{"formula": "Al2CrCu", "sg": "P4/mmm", "case": "neutral point defect v_{Cr}, 32-atom supercell", "xc": "r²SCAN", "mean outward shift of the defect site's first shell of neighbours [Å]": -0.040, "largest shift of a host atom [Å]": 0.086}
{"formula": "Al2Ga4N5P", "sg": "Cm", "case": "neutral point defect v_{Ga} (site 1 of 4), 36-atom supercell", "xc": "GGA-PBEsol", "remark": "doubtful", "net spin moment of the cell [μB]": 1}
{"formula": "Mo8Ta3W", "sg": "Immm", "xc": "r²SCAN", "energy of formation [eV/atom]": -0.14}
{"formula": "CaMg4Au2", "sg": "P42/mnm", "case": "neutral Mg-on-Au antisite, 28-atom cell, from the pure elements", "xc": "rev-vdW-DF2", "remark": "doubtful: it includes the strain energy of another functional's geometry", "defect formation energy [eV]": 2.20}
{"formula": "ordered In0.375Ga0.625Se0.75S0.25", "sg": "P3m1", "case": "neutral point defect S_{Se} (site 1 of 6), 48-atom supercell, elemental reference states", "xc": "r2SCAN+D3(BJ)", "defect formation energy [eV]": -0.32}
{"formula": "CoPdSn2", "sg": "P-3m1", "case": "(10-10) face, 3.4 Å thick", "xc": "BLYP", "density of states within about 0.2 eV of the Fermi level [states/eV per atom]": 1.171, "spin polarisation near the Fermi level [%]": -39.38, "largest spin moment on one atom [μB]": 1.013}
{"formula": "Co3Ir4Ru2", "sg": "Imm2", "xc": "PBEsol+DMFT", "largest lasting moment of a d shell in the paramagnet [μB]": 0.304, "largest instantaneous moment of a d shell [μB]": 1.563, "mass enhancement of the quasiparticles": 1.325}
{"formula": "Zr2NbCN2", "sg": "I4/mmm", "case": "(001) surface, 13.7 Å film", "xc": "TM", "remark": "doubtful: it includes the strain energy of another functional's geometry", "surface energy [J/m2]": 1.33}